CdCuGaS3 [#8], (001)-plane biaxial strain: +1.5% by PET-OMAD-S (machine-learned potential) => softest optical mode frequency at q = 0 (negative if unstable) 59.60 1/cm
Cu3Hf2Rh [#99] by HSE => softest optical mode frequency at q = 0 (negative if unstable) 75.42 1/cm
AgCNS [#160] by GGA-PBEsol => softest optical mode frequency at q = 0 (negative if unstable) 67.15 1/cm, ⟨ε_∞⟩ 3.804, zero-frequency electronic refractive index (directional average) 1.950, birefringence Δn (n_e − n_o) 0.306
ordered Ge0.5Si0.5SSe [#5] by DFT-LDA => softest optical mode frequency at q = 0 (negative if unstable) 57.84 1/cm
MgCdS2 [I-42d] by r²SCAN => softest optical mode frequency at q = 0 (negative if unstable) 67.62 1/cm, lattice thermal conductivity at 300 K, averaged over x, y and z 8.380 W/mK, κ_ph(300 K) perpendicular to the c axis 8.056 W/mK, κ_L along the c axis at 300 K 9.029 W/mK, direction-averaged lattice contribution to the thermal conductivity at 300 K with every element isotopically pure 8.576 W/mK
Al4CO4 [Cmc21] by r²SCAN => softest optical mode frequency at q = 0 (negative if unstable) 158.4 1/cm
AgAlF6Na [#5] by HSE => softest optical mode frequency at q = 0 (negative if unstable) 42.88 1/cm
orthorhombic gadolinium scandium oxide, uniaxial [001] strain of -1% by HSE => softest optical mode frequency at q = 0 (negative if unstable) 85.83 1/cm
CFeY2Zn [#123], uniaxial [110] strain of +3.6% by HSE12s => softest optical mode frequency at q = 0 (negative if unstable) 64.78 1/cm
MnO7P2Zn [#5] by r²SCAN => softest optical mode frequency at q = 0 (negative if unstable) 93.32 1/cm
Al5As3InP3 [#156] by GFN1-xTB (tight binding) => softest optical mode frequency at q = 0 (negative if unstable) 10.04 1/cm
ordered MgS0.5Te0.5 [#160], (0001)-plane biaxial strain: +3% by r²SCAN => softest optical mode frequency at q = 0 (negative if unstable) 68.58 1/cm, lattice thermal conductivity at 300 K, averaged over x, y and z 9.361 W/mK, κ_ph(300 K) perpendicular to the c axis 9.996 W/mK, κ_L along the c axis at 300 K 8.092 W/mK, direction-averaged lattice contribution to the thermal conductivity at 300 K with every element isotopically pure 9.863 W/mK
AuBa [#166], using the BaIr cell parameters by GGA-PBEsol (remark: doubtful) => softest optical mode frequency at q = 0 (negative if unstable) 50.78 1/cm
Ta2TiW3 [#123] by r²SCAN => softest optical mode frequency at q = 0 (negative if unstable) 61.91 1/cm
CaInLiLu [#216] by r²SCAN => softest optical mode frequency at q = 0 (negative if unstable) 99.41 1/cm
Er3InN [Pm-3m] by HSE => softest optical mode frequency at q = 0 (negative if unstable) 109.3 1/cm
Heusler TiPd2Sn [Fm-3m] by BEEF-vdW => softest optical mode frequency at q = 0 (negative if unstable) 93.32 1/cm
Cs2Pb2Se4Sr [#12], -1.5% biaxial strain in (001), no Poisson relaxation by GGA-PBEsol => softest optical mode frequency at q = 0 (negative if unstable) 30.32 1/cm
Cu3Ti [#225] by HSE => softest optical mode frequency at q = 0 (negative if unstable) 147.1 1/cm
Ag2CuRbS2 [#139] by optB88-vdW => softest optical mode frequency at q = 0 (negative if unstable) -54.78 1/cm
C2Hf3N2Ta [#123] by GGA-PBEsol => softest optical mode frequency at q = 0 (negative if unstable) 109.6 1/cm, phonon-induced electrical resistivity parallel to the basal plane at 300 K 18.40 uOhm cm, phonon-limited electrical resistivity ρ_c at 300 K 20.12 uOhm cm, electron-phonon coupling parameter 0.685, electron MFP at 300 K 5.385 nm
2H delafossite silver aluminium oxide, (0001)-plane biaxial strain: +2% by GGA-PBEsol => softest optical mode frequency at q = 0 (negative if unstable) 49.69 1/cm, lattice thermal conductivity at 300 K, averaged over x, y and z 32.28 W/mK, κ_ph(300 K) perpendicular to the c axis 31.15 W/mK, κ_L along the c axis at 300 K 34.54 W/mK, direction-averaged lattice contribution to the thermal conductivity at 300 K with every element isotopically pure 32.61 W/mK
FGeLaN2 [#63], under uniaxial strain of -2.4% in the [100] direction, other dimensions fixed by HSE => softest optical mode frequency at q = 0 (negative if unstable) 48.14 1/cm
ordered Cd0.5Hg0.5Se0.25S0.5Te0.25 [#6], uniaxial [010] strain of -1% by r²SCAN (remark: doubtful: differences from other cells or methods may come from unequal k-meshes, smearings or other settings) => softest optical mode frequency at q = 0 (negative if unstable) 13.11 1/cm